First-principles data

1. YbIrF$_{7}$ (P2$_{1}$): DFT-r2SCAN electrons per atom (filled shells, Yb 5d) 0.9, band centre from the valence band top (filled shells, Yb 5d) -5.04 eV, electrons per atom (filled shells, Yb 4f) 13.1, band centre from the valence band top (filled shells, Yb 4f) -1.84 eV, electrons per atom (filled shells, Ir 5d) 6.4, band centre from the valence band top (filled shells, Ir 5d) -3.36 eV
2. Y$_{2}$Ni$_{3}$P (Fmmm): DFT-r2SCAN volume 17 Å³ per atom